| Compound | Symmetry | Method | Remark | Result |
|---|---|---|---|---|
| ZnSnO2 | P63mc | SCAN+rVV10 | - | m_h* (harmonic average over directions) 0.815 m0 |
| ordered Sc0.5In0.5N | P2/m | r2SCAN | - | m_h* (harmonic average over directions) 0.621 m0 |
| ordered Cd0.6Zn0.4Se0.8Te0.2 | Imm2 | r2SCAN | - | m_h* (harmonic average over directions) 0.530 m0 |
| ordered ZnGe0.5Si0.5N2 | I-4 | EV93 | doubtful | m_h* (harmonic average over directions) 1.350 m0 |
| Rb2KInI3Br | Pm | PBEsol | doubtful | m_h* (harmonic average over directions) 1.340 m0 |
| MoYN3 | P21/m | TASK | - | m_h* (harmonic average over directions) 0.754 m0 |
| Cd4ZnBeS6 | Cm | PBEsol | - | m_h* (harmonic average over directions) 0.409 m0; shear modulus (VRH average) 24.22 GPa; VRH Young's modulus 65.02 GPa; highest Gamma-point phonon wavenumber of the calculated cell 502.3 cm^-1; alloy formation enthalpy from the Cmc21 parent compounds BeCd2S3 and ZnCd2S3 3.472 meV/atom; Hill-averaged Poisson ratio 0.342 |
| InTlFr2Cl6 | Fm-3m | PBEsol | - | m_h* (harmonic average over directions) 0.644 m0; shear modulus (VRH average) 7.70 GPa; VRH Young's modulus 20.66 GPa; elastic stiffness constant C11 46.01 GPa; elastic stiffness constant C12 9.55 GPa |
| Zn3Cd2MgO6 | R3 | r2SCAN | - | m_h* (harmonic average over directions) 0.623 m0 |
| MgBa2S2Br2 | I4/mmm | BLYP+D3(BJ) | - | m_h* (harmonic average over directions) 0.804 m0; shear modulus (VRH average) 18.60 GPa; VRH Young's modulus 48.47 GPa; elastic stiffness constant C11 80.13 GPa; elastic stiffness constant C12 27.44 GPa |
| AuBiW2O8 | I-4 | PBEsol | doubtful: two programs disagree under PBEsol | m_h* (harmonic average over directions) 4.434 m0 |
| Sn2CaTe3 | Immm | LDA | doubtful | m_h* (harmonic average over directions) 0.096 m0 |